amorphous Ga-Zn-O with Ga:Zn = 2:1, Ga atom (neighbours O at 1.82, 1.85, 1.86 and 1.86 Å; nearest metal Ga at 2.94 Å; 3.04 Å from the defect) at interstitial H (charge +1; as a hydroxyl; nearest metals Zn at 2.4 Å, Zn at 2.5 Å, Ga at 2.6 Å, Zn at 2.7 Å and Ga at 3.0 Å) by LAK ΔSCF on r²SCAN geometries (remark: not checked against measurements; a learned potential made the glass; includes a lasting rearrangement of the glass; without the cell's charged background, about 0.2 eV higher per unit of positive charge) → Ga 2p chemical shift in binding energy, referenced to the average of all Ga sites in the defect-free film -0.24 eV
amorphous oxide with a metal composition of In:Ga:Zn = 3:1:1, Ga atom (with a share of the trapped electrons; neighbours O at 1.88, 1.89 and 2.01 Å; nearest metal In at 2.80 Å; 1.45 Å from the defect) at an O vacancy (charge 0; the missing O was bonded to 2 In, 1 Ga and 1 Zn; nearest metals Ga at 1.4 Å, In at 2.0 Å, In at 2.2 Å, Zn at 2.6 Å and Ga at 3.2 Å) by HSE06 ΔSCF on r²SCAN geometries (remark: not checked against measurements; a learned potential made the glass; it may ionize in a larger cell) → Ga 2p chemical shift in binding energy, referenced to the average of all Ga sites in the defect-free film -0.72 eV
a-Al2O3/a-In3GaZn2O8 stack, Ga atom (bonded to 4 O at 1.80 to 1.91 Å; 2.5 Å from the defect's centre; 0.5 Å into the amorphous In3GaZn2O8 from the interface) at an O vacancy with added F (charge +1; 1.8 Å into the amorphous Al2O3 from the interface) in a stack by r²SCAN ΔSCF on HSE06 geometries (remark: atoms' shifts narrowly missed their lab check; one small model of the interface; includes a wider rearrangement of the stack) → XPS binding-energy shift of Ga 2p from the same atom's defect-free value 0.31 eV
wurtzite GaN in P63mc, Be on Ga's site next to P on N's site, charge -1, atom: Ga with 3 N at 1.94 to 1.95 Å and 1 P at 2.20 Å, 2.2 Å from the defect by HSE06 ΔSCF on r²SCAN geometries (remark: such values missed their lab check, which had only other elements) → ΔE_B(Ga 2p) relative to the perfect crystal -0.64 eV
Al2O3 on cation-terminated In0.5Ga0.5As(001), Ga atom (bonded to 2 O at 1.85 to 1.88 Å and 2 As at 2.43 to 2.44 Å; 1.9 Å from the defect's centre; 1.0 Å into the In0.5Ga0.5As from the interface) at an O vacancy (charge 0; at the interface) in a stack by PBEsol ΔSCF on HSE06 geometries (remark: atoms' shifts narrowly missed their lab check; one small model of the interface; the alloy is an ordered stand-in; includes a wider rearrangement of the stack; its carriers may lie in a trap of the stack's own; atoms move off their sites) → Ga 2p binding energy shift referenced to the average in the interior of defect-free In0.5Ga0.5As -0.56 eV, initial-state Ga 2p CLS vs. the mean line of the defect-free In0.5Ga0.5As interior -1.11 eV, screening contribution to the Ga 2p core-level shift, referenced to the average inside the In0.5Ga0.5As without the defect 0.55 eV
amorphous In-Ga-Zn oxide (In:Ga:Zn = 1:1:2), random atom, defect-free by r²SCAN ΔSCF (remark: not checked against measurements; a learned potential made the glass) → Ga 2p XPS binding-energy shift from the element's mean in the defect-free film (16-site average) -0.03 eV, Ga 2p core-level binding energy shift relative to the Ga average in the defect-free film (minimum over 16 sites) -0.41 eV, Ga 2p core-level binding energy shift relative to the Ga average in the defect-free film (maximum over 16 sites) 0.42 eV, Ga 2p ΔBE spread (1σ over 16 sites) 0.23 eV, mean Ga 2p binding energy of the 11 sites bound to 4 O minus that of all Ga atoms in the defect-free film -0.06 eV, mean Ga 2p binding energy of the 5 sites bound to 5 O minus that of all Ga atoms in the defect-free film 0.03 eV
amorphous In-Ga-Zn oxide (In:Ga:Zn = 3:2:1), Ga atom (neighbours O at 1.81, 1.82, 1.84 and 1.91 Å; nearest metal In at 2.98 Å), defect-free, quenched sample 8 by HSE06 ΔSCF on r²SCAN geometries (remark: not checked against measurements; a learned potential made the glass) → Ga 2p chemical shift in binding energy, referenced to the average of all Ga sites in the defect-free film 0.00 eV
amorphous Al2O3 on amorphous InGaZn4O7, Ga atom (bonded to 4 O at 1.82 to 1.86 Å; 2.9 Å from the defect's centre; 0.5 Å into the amorphous InGaZn4O7 from the interface) at interstitial O (charge 0; 0.3 Å into the amorphous Al2O3 from the interface) in a stack by r²SCAN ΔSCF on HSE06 geometries (remark: atoms' shifts narrowly missed their lab check; one small model of the interface) → XPS binding-energy shift of Ga 2p from the same atom's defect-free value 0.00 eV
amorphous Ga-Zn-O with Ga:Zn = 5:1, Ga atom (with a share of the trapped electrons; neighbours O at 1.84, 1.84 and 1.87 Å; nearest metal Ga at 2.39 Å; 1.76 Å from the defect) at an O vacancy with one H 2.2 Å away (charge -1; as H on metal; the missing O was bonded to 2 Ga and 1 Zn; the metals nearest to the vacant site are Ga at 1.6 Å, Ga at 1.7 Å, Zn at 2.4 Å, Ga at 3.0 Å and Ga at 3.1 Å) by LAK ΔSCF on r²SCAN geometries (remark: not checked against measurements; a learned potential made the glass; metals trap two of the electrons; without the cell's charged background, about 0.2 eV higher per unit of positive charge) → Ga 2p chemical shift in binding energy, referenced to the average of all Ga sites in the defect-free film -0.72 eV
amorphous oxide with a metal composition of In:Ga:Zn = 1:4:1, nearest metal to an H on metal at an O vacancy holding two H (charge +2) by r²SCAN ΔSCF (remark: not checked against measurements; a learned potential made the glass; without the cell's charged background, about 0.2 eV higher per unit of positive charge; some sites include a lasting rearrangement of the glass) → Ga 2p binding energy minus its mean value in the defect-free film (averaged over 7 Ga sites) 0.10 eV, ΔE_B(Ga 2p) relative to the Ga average in the defect-free film (minimum of 7 Ga sites) -0.31 eV, Ga 2p core-level binding energy shift relative to the Ga average in the defect-free film (maximum over 7 sites where the atom is Ga) 0.46 eV
amorphous In-Ga-Zn oxide (In:Ga:Zn = 1:2:1), Ga atom (neighbours O at 1.79, 1.80, 1.88 and 1.90 Å; nearest metal Ga at 3.12 Å; 2.42 Å from the defect) at interstitial H (charge +1; as a hydroxyl; nearest metals Ga at 2.4 Å, Ga at 2.5 Å, Zn at 2.9 Å, In at 3.1 Å and Ga at 3.2 Å) by HSE06 ΔSCF on r²SCAN geometries (remark: not checked against measurements; a learned potential made the glass; without the cell's charged background, about 0.2 eV higher per unit of positive charge) → Ga 2p chemical shift in binding energy, referenced to the average of all Ga sites in the defect-free film 0.36 eV
4H-SiC in #186, Cl–Ga defect pair (Cl(C)–Ga(Si)), 4H polytype, charge +2, on the C site with 4 Si at 1.89 Å and the Si site with 4 C at 1.89 to 1.90 Å, atom: Ga with 3 C at 1.93 Å and 1 Cl at 2.37 Å, part of the defect by PBEsol ΔSCF on r²SCAN geometries (remark: such values missed their lab check, which had only other elements) → Ga 2p binding energy minus that of gallium substituting for silicon in charge state -1 1.97 eV